{"formula": "(1 1 0)-oriented Cl6CsPtRb surface", "sg": "F-43m", "case": "11.0 Å slab", "xc": "HSE06@PBE", "electron affinity [eV]": 4.57}
{"formula": "SSeSn", "sg": "P63mc", "case": "sheet, N = 2 layers", "xc": "PBE+D3(BJ)", "remark": "doubtful", "electron affinity [eV]": 5.53}
{"formula": "Mg2CdZnO4", "sg": "R3m", "case": "(11-20) surface, 6.2 Å film", "xc": "HSE", "electron affinity [eV]": 3.73}
{"formula": "(1 1 0)-oriented chalcopyrite GaP0.5As0.5 surface", "sg": "I-42d", "case": "13.7 Å slab", "xc": "PBE+D3", "electron affinity [eV]": 4.26}